DFT results

[rev-vdW-DF2] orthorhombic ScHfZrAl3 (Imm2) (remark: doubtful: it includes the strain energy of another functional's geometry): energy of mixing from ScZr2Al3 and ScHf2Al3 in the Imma structure = -1.348 meV/atom